DFT results

formula  space group  theory  result
LaZrZn2Sb2  P-3m1  r2SCAN  crystallographic density Dx 7.122 g/cm^3; average nearest-neighbour interatomic distance 2.779 angstrom; length of lattice vector a 4.320 angstrom; cell length c 8.722 angstrom; mean bond length between the Zn site and its 7 nearest neighbours 2.882 angstrom
CuNb5  P4/mmm  r2SCAN  mean atomic volume 17.0 Å^3/atom